Calculated properties

r²SCAN on HSE06 geometries run on monoclinic Ga2O3, beryllium–zirconium defect pair (BeGa–ZrGa), charge +1, spin 1/2, on the Ga site with 4 O at a mean 1.84 Å and the Ga site with 6 O at a mean 2.00 Å, about C1 symmetry, nucleus: Ga with 4 O at 1.83 to 1.88 Å, 3.35 Å from the atom with the most spin (remark: the isotropic part lacks core polarization; in a test radical the isotropic part was over 25% off the all-electron value) finished: isotropic hyperfine parameter a(⁶⁹Ga) = -7.29 MHz, anisotropic part (A∥ − a_iso)/2 of the ⁶⁹Ga hyperfine interaction = 0.38 MHz
G0W0 from r²SCAN + r²SCAN relaxation energies run on tetragonal BaTiO3 (P4mm), platinum dopant on a titanium site (PtTi) (remark: the perfect host is probably unstable at 0 K; spin-orbit coupling matters here, and is left out; less sure for a partly filled d or f shell; a charge may not be stable; the host's gap is unsure; not converged with the cell's size; not checked against measurements) finished: (+/0) thermodynamic transition level above the valence band edge = 0.52 eV, (0/-) thermodynamic transition level above the valence band edge = 2.69 eV, (-/2-) thermodynamic transition level above the valence band edge = 2.66 eV
optB88-vdW on rev-vdW-DF2 geometries run on bare AlN(10-10) surface, ordered monolayer of the carboxylic acid C7H6O2 (R-COOH → RCOO* + H*, R = phenyl, H* on a surface anion), 4.32 molecules per nm², 2 per cell (remark: this kind of calculation missed its lab check; such changes were mostly too negative) finished: Φ_coated − Φ_uncoated (step in E_vac at zero band bending) = -1.30 eV
rev-vdW-DF2//r²SCAN+rVV10 run on SiMe3Cl adsorbed on hydroxylated α-Al2O3(1-102), with 4.1 terminal OH and 4.1 bridging OH per nm², coverage 0.82 per nm², intact (remark: not checked against measurements; at best metastable, as a reacted form is lower in r2SCAN+rVV10) finished: Ead (negative values indicate attraction to the surface) = -0.41 eV
r2SCAN run on non-crystalline In–Ga–Zn oxide with [In]:[Ga]:[Zn] = 4:1:1, O atom (bonded to 1 In, 1 Ga and 2 Zn; 2.56 Å from the defect) at an O vacancy holding two H (charge 0; as two H on metals; the missing O was bonded to 3 In and 1 Zn; nearest metals In at 2.2 Å, Zn at 2.2 Å, In at 2.3 Å, In at 2.5 Å and Ga at 3.2 Å) (remark: not checked against measurements; a learned potential made the glass; with the core hole its sign may differ) finished: initial-state O 1s core-level binding energy shift relative to the O average in the defect-free film = -0.09 eV, defect-induced initial-state shift in the O 1s binding energy of the same atom = 0.00 eV
rev-vdW-DF2 run on reaction Ir(hfac)(CO)2(g) + HCOOH(g) → Ir(s) + 2 CF3CHO(g) + 4 CO(g) + 1/2 H2(g), hfac: hexafluoroacetylacetonate (remark: this method missed its lab check, putting depositions too far uphill) finished: E_elec(products) − E_elec(reactants) = 4.47 eV, ΔrG at 200 °C, pi = 1 bar for every gas = 0.52 eV, ΔrG at 300 °C, pi = 1 bar for every gas = -0.21 eV, ΔrG at 400 °C, pi = 1 bar for every gas = -0.93 eV
RPBE//r²SCAN+rVV10 run on hydrogen-covered silicon (001) 2×1 surface, reaction SiCl4(g) + H* → SiCl3* + HCl(g) (exchange with a surface group; the two bonds swap partners) at a surface Si atom, 2.36 nm² cell (remark: not checked against measurements) finished: adsorption energy of the reactant before it reacts (negative values mean binding) = 0.26 eV, reaction energy from separated reactants to separated products = 0.82 eV, ΔE_rxn from the separated reactants to the adsorbed products, prior to desorption = 0.85 eV, E_des (product) = -0.04 eV
DD-PBE0 run on self-trapped holes (a peroxide at charge +2) in amorphous Ga-Zn oxide (Ga:Zn = 2:1), mean over sites at the top of the valence band (remark: a learned potential made the glass; not checked against measurements, and a related check on crystals missed) finished: (2+/0) thermodynamic transition level below the conduction band edge = 3.00 eV, (2+/0) thermodynamic transition level above the valence band edge = 1.44 eV
PBEsol run on GaSb (F-43m), under a constant hydrostatic pressure of 8 GPa finished: a-axis length = 5.879 angstrom; vs measured: GaSb (cubic, F-43m) at ambient pressure: a = 6.09 Å (single crystal)
HSE06 run on HfZrO4 (Pc), Mg on Hf's site next to Sr on Hf's site, polar orthorhombic phase, Hf and Zr in alternate (001) planes, charge -1, spin 1/2, about C1 symmetry, nucleus: Zr with 7 O at 2.04 to 2.50 Å, 3.46 Å from the atom with the most spin (remark: this charge is never the stable one; the isotropic part is numerically unsure by about 3 MHz; the isotropic part lacks core polarization) finished: ⁹¹Zr Fermi contact term A_iso = 4.95 MHz
r2SCAN run on amorphous In-Ga oxide (In:Ga = 1:1), O atom (neighbours In at 2.04 Å (which has 5 O), In at 2.06 Å (6 O), In at 2.10 Å (5 O); 2.69 Å from the defect) at an O vacancy (charge 0; the missing O was bonded to 3 In and 1 Ga; nearest metals In at 1.7 Å, Ga at 1.8 Å, In at 2.2 Å, In at 2.6 Å and Ga at 3.0 Å) (remark: such values missed their lab check; a learned potential made the glass) finished: NQCC C_Q for ¹⁷O = 4.28 MHz, asymmetry parameter η of the electric field gradient tensor = 0.37
PBE0-D3(BJ)//ωB97X-D3(BJ) run on gas-phase dissociative ionization e⁻ + SeH(NEt2) → SeH⁺ + NEt2 + 2 e⁻ (remark: not checked against measurements) finished: thermochemical onset at 0 K = 11.71 eV
rev-vdW-DF2//r²SCAN+rVV10 run on hydroxylated monoclinic ZrO2(-111), with 4.5 bridging OH per nm², reaction O-H* + Zr(MeCp)2Me(OMe) → O-Zr(MeCp)2Me* + MeOH (first ligand exchange), 1.33 nm² cell (remark: not checked against measurements; includes a rearrangement of the surface) finished: ΔE_ads of the pre-reaction complex (negative when bound) = -1.44 eV
r²SCAN on HSE06 geometries run on 4H-SiC, platinum dopant on a silicon site (PtSi), 4H polytype, charge +1, spin 1/2, on the hexagonal site of Si, about Cs symmetry, nucleus: Si with 4 C at 1.87 to 1.90 Å, 3.14 Å from the atom with the most spin (remark: the isotropic part lacks core polarization) finished: isotropic ²⁹Si hyperfine parameter A_iso = -22.3 MHz, A_dip(²⁹Si) (A∥ = A_iso + 2A_dip) = -1.59 MHz
r2SCAN run on RuAl (Pm-3m), Au migration by the vacancy mechanism, starting from Au on Al's site and a vacancy of Al, whose lowest pair has Au moved to Ru's site (remark: this method missed its lab check; a structure wasn't relaxed in its final electronic state; the lowest pair isn't fully relaxed; a lower, disordered structure isn't counted; an upper bound; the vacancy wasn't relaxed in its final electronic state) finished: Q at fixed vacancy concentration = 2.95 eV
HISS + transition-state theory with r²SCAN prefactors run on oxygen vacancy (V_O) in amorphous indium zinc oxide with In:Zn = 1:2, 156-atom sample no. 5 (remark: a learned potential made the glass; not checked against measurements; corrected for the glass's own relaxation) finished: log10 defect diffusivity (cm²/s), 200 °C, EF at conduction band minimum, trapping at q = 0 = -18.4, log10 defect diffusivity (cm²/s), 400 °C, EF at conduction band minimum, trapping at q = 0 = -12.8
r²SCAN with HSE06 band edges run on ScAl7N8 (Cm), platinum dopant on a scandium site (PtSc), an ordered alloy (remark: spin-orbit coupling matters here, and is left out; less sure for a partly filled d or f shell; an unsure finite-size correction; the carriers may be the host's own; a charge may not be stable; the host's gap may be too narrow) finished: (3+/2+) thermodynamic transition level above the valence band edge = 0.52 eV, (3+/2+) thermodynamic transition level below the conduction band edge = 4.83 eV
r²SCAN+rVV10//rev-vdW-DF2 run on reaction Rh(EtCp)(chd)* → Rh(cyclo[C(CHCH3)CHCHCHCH])(chd)* + H* on Rh(111) precovered with 7.6 O per nm², 1.57 nm² cell, chd: 1,3-cyclohexadiene (remark: the same calculation in rev-vdW-DF2 missed its lab check on clean surfaces' barriers; the energy of spin polarization is rev-vdW-DF2's; the layer rearranges into a lower form than its reference; includes a transfer of charge that depends on the cell, and is probably overstated; the layer has a lower arrangement that the search missed; the barrier may be too high, as the path starts above the reactants' lowest state; counts from the reactant's rearranged layer; the top may be too high, as its layer is in a higher form than the reactant's; the search may have missed a lower arrangement of the layer; the slab's lower magnetic state isn't used) finished: Ea from the adsorbed reactant = 0.24 eV
r²SCAN+rVV10 run on a 3-atom Mn cluster on bare β-Si3N4(0001), lowest flat-lying form (remark: the surface is metastable, as it has a lower form) finished: shortest intracluster Mn–Mn distance = 2.60 angstrom, shortest adsorbate–N(surface) distance = 1.91 angstrom, Bader net charge on the supported cluster (positive = electron-deficient) = 2.04 e, total Hirshfeld spin moment of the cluster = 4.8 Bohr magnetons, cluster–support adhesion energy, E_adh (gas-phase cluster fixed in the adsorbed geometry as reference, positive for binding) = 10.27 eV
rev-vdW-DF2 run on Si2H6 adsorbed on Si-terminated PtSi(011) (b < a < c) precovered with 6.3 Cl nm⁻², 1.58 nm² cell finished: adsorbate net charge from Bader charge analysis = 0.01 e, ΔΦ (after minus before adsorption) = 0.02 eV, highest harmonic vibrational frequency of the adsorbate = 2165 cm⁻¹
rev-vdW-DF2 run on the reaction TaCl5* → TaCl4* + Cl* on Al-terminated Al3Ta(110) precovered with 5.0 C2H5 per nm², 1.4 nm² cell (remark: this method missed its lab check on clean surfaces' barriers; the layer rearranges into a higher form than its reference, and a lower one may exist; no saddle was found on the path) finished: energy barrier of the proposed pathway from the adsorbed reactant = 0.89 eV, apparent activation energy along the proposed path, relative to the reactant in the gas phase = 0.47 eV
ωB97M-V/SMD//B3LYP-D4 run on third transition state in the aqueous oxidation of the Si-H bond of SiF3-H by H2O2 with NH3, 3 further explicit waters, etchant at 1 mol/L, its parts already together, multistep oxidation; at this point: H-O forms, Si-H breaks, O-O breaks and H transfer (remark: probably too high, as this functional overestimates saddles with a long O-O bond) finished: Wiberg bond index (WBI) for the Si-H bond to the departing group = 0.49, central Si atomic charge (IAO) = 1.81 e, charge of the departing H atom in the intrinsic atomic orbital basis = -0.16 e
LAK on r²SCAN geometries run on non-crystalline In–Ga–Zn oxide with [In]:[Ga]:[Zn] = 1:3:6, Ga atom (bonded to 5 O; 3.18 Å from the defect) at interstitial H (charge -1; as a hydroxyl; nearest metals Zn at 2.6 Å, Zn at 2.6 Å, Zn at 2.6 Å, Ga at 2.6 Å and Zn at 2.8 Å) (remark: such values missed their lab check; a learned potential made the glass; it may ionize in a larger cell; metals trap two of the electrons, and in HSE06 such forms are almost never as stable as charge +1; includes a lasting rearrangement of the glass) finished: C_Q(⁷¹Ga) = -26.1 MHz
PBEsol + Landauer transport run on Sn at the (21-31) twin boundary in hcp Ru, substituting for Ru, 3.21 solute atoms per nm² (remark: the same calculation in r2SCAN missed its lab check on pure metals' clean boundaries; may not be converged) finished: solute-induced increase in specific grain boundary resistance = 0.121 fΩ m², area-normalized resistance = 0.888 fΩ m², R̄ = 57.2 %, specific Landauer conductance (per unit area) = 0.6441 ×10¹⁵ S/m²
r²SCAN+rVV10 run on monoclinic (P21/c) HfO2 with Sc on 12.5% of the cation sites and Mo on 6.25% of the cation sites, stress-free, one quasi-random Hf26Sc4Mo2O64 cell finished: average QTAIM atomic charge of Sc = 2.12 e, average QTAIM atomic charge of Hf = 2.72 e, average QTAIM atomic charge of Mo = 2.85 e, average QTAIM atomic charge of O = -1.33 e
rev-vdW-DF2//r²SCAN+rVV10 run on W(NtBu)2(NMe2)2 adsorbed on Ge(100)-(2×1), with one OH and one H on each dimer, and every OH on the same side of the row, coverage 0.39 per nm², intact (remark: not checked against measurements) finished: Ead (negative values indicate attraction to the surface) = -0.81 eV
HSE06 on r²SCAN geometries run on amorphous In-Zn oxide (In:Zn = 5:1), In atom (bonded to 5 O at 2.09 to 2.21 Å), defect-free, quenched sample 6 (remark: such values missed their lab check, which had only other elements; a learned potential made the glass; the sign means little, as η is near 1) finished: quadrupole coupling constant C_Q of ¹¹⁵In = 164 MHz
r²SCAN+rVV10 run on amorphous LaAlO3, one He atom, at one cell's bottleneck, in a ring of 2 Al, 2 La and 4 O atoms, centred 1.83 Å from the nearest atom of the undisturbed glass, closest contact He to O 2.09 Å, at the transition state (remark: a learned potential made the glass; the top is approximate, as no saddle converged) finished: guest harm. vib. freq. (highest, glass fixed) = 720 cm⁻¹, harmonic vibrational frequency of the guest's 2nd highest mode with the glass atoms frozen = 460 cm⁻¹
r²SCAN+rVV10 run on Hf0.5Zr0.5O2 (polar orthorhombic, No. 29) doped with Al on 3.12% of cation sites and H on 1.56% of anion sites, stress-free, one quasi-random Zr16Hf15AlO63H cell, uniform polarization reversal with the polar and spacer layers swapping roles (remark: not checked against measurements) finished: end-point energy difference of the switching path (final minus initial) at fixed dopant arrangement = 18.0 meV per formula unit, Ps = ΔP/2 along the c axis = 51.7 μC/cm²
ωB97M-V/SMD//B3LYP-D4 run on third transition state in the aqueous oxidation of the Si-Si bond of Si(OH)3-Si(SiH3)3 (a cluster model of silicon) by peracetic acid, 3 further explicit waters, etchant at 1 mol/L, multistep oxidation; at this point: Si-O forms, Si-Si breaks, O-O breaks and H transfer finished: Si-Si WBO (bond to leaving group) = 0.67, central Si atomic charge (IAO) = 1.61 e, charge of the departing Si atom in the intrinsic atomic orbital basis = -0.22 e
RPBE run on ZnO (P63mc), wurtzite structure, under a constant hydrostatic pressure of 8 GPa, in tension along [0001], other stresses relaxed, stress and strain counted from the hydrostatic state finished: true tensile stress at 1% strain = 1.33 GPa, true tensile stress at 2.5% strain = 3.52 GPa, true tensile stress at 5% strain = 7.55 GPa, true tensile stress at 7.5% strain = 12.0 GPa, true tensile stress at 10% strain = 16.6 GPa, true tensile stress at 12.5% strain = 21.4 GPa
HSE06 run on HfO2/GaN(0001) interface with a nearby nitrogen vacancy, 1.5 Å into the GaN from interface 1, the Ga face, (0001), of GaN against HfO2, total charge +2, reaction: H in the N vacancy → the vacancy + H on a nearby anion (remark: one path at one site in one model; an end point may not be fully relaxed; the path dips below its start; the reactants have a lower arrangement; not checked against measurements) finished: forward energy barrier = 1.92 eV